Calculated properties

Formula	Space group	System	Theory	Remark	Equilibrium Ea for interstitial diffusion from the ground-state site, Ti-rich [eV]	Equilibrium Ea for interstitial diffusion from the ground-state site, B-rich [eV]
hexagonal titanium diboride	P6/mmm, hexagonal	solute Fe atoms, rich limits from the elemental reference phases or the onset of spontaneous vacancy formation, neglecting secondary compound phases	RPBE on r2SCAN geometries	not checked against measurements; may not be converged with the cell's size; this route is in doubt	4.50	7.33